Simulation summary

According to HSE06, As on Ga's site near the interface of Al2O3 on As-terminated In0.5Ga0.5As(001) (2.2 Å into the In0.5Ga0.5As from interface 2, the lower As-terminated (001) face of In0.5Ga0.5As against Al2O3, at a site bonded to 4 As) (remark: one site in one model; this method missed its lab check) has an isotropic As-75 hyperfine coupling constant of the atom with the largest spin density, charge state +1 of 574.0 MHz.